First-principles data

Formula & Symmetry & Case & Functional & Result \\
\hline
In8N3As5 & I-4m2 & Si_As center (site 1 of 2), 1-in-10 replacement & PBEsol & DOS near E_F (about ±0.4 eV) 0.251 states/eV per atom \\
Mg8RuRh3Ir2Au2 & Pm & - & r2SCAN & DOS near E_F (about ±0.4 eV) 0.490 states/eV per atom; formation energy referenced to the R-3m phases of Mg4Rh2IrAu and Mg4Ru2IrAu 0.324 meV per atom \\
Y6CoCu5 & Immm & - & r2SCAN & DOS near E_F (about ±0.4 eV) 0.662 states/eV per atom \\
monoclinic barium iridate & C2/m & Co_Ir center (site 2 of 4), 1-in-6 replacement & r2SCAN+rVV10 & DOS near E_F (about ±0.4 eV) 0.356 states/eV per atom; spin polarization near the Fermi level -48.09 %; total magnetization of the cell 4 μB; largest on-site spin moment 0.654 μB \\
Ca3Mg4La & P4/mmm & neutral Mg vacancy (next to 4 Ca and 4 La), 32-atom cell & LDA & DOS near E_F (about ±0.4 eV) 0.923 states/eV per atom \\
AgCuZn2 & I-4m2 & neutral Ag_Zn center (site 1 of 2), calculated in a cell of 36 atoms & HSE06 & DOS near E_F (about ±0.4 eV) 0.201 states/eV per atom \\
BaCuGe3 & I4mm & La substituting for Ba, 1 in 5 & HSE06 & DOS near E_F (about ±0.4 eV) 0.224 states/eV per atom \\
LaAg2Al2 & I4/mmm & - & r2SCAN & DOS near E_F (about ±0.4 eV) 0.572 states/eV per atom \\